orthorhombic ZrGe₃O₈ (space group C222, orthorhombic) was studied in MACE-MPA-0 (machine-learned potential), where its formation energy equals -2.11 eV/atom.
Experimentally, MgGeO3 (phase not stated) has a formation enthalpy of -1208.3 kJ/mol (298 K). Within LDA, perovskite magnesium metagermanate (space group Pnma, orthorhombic) (remark: doubtful: it includes the strain energy of another functional's geometry) is found to have a formation energy of -2.43 eV/atom.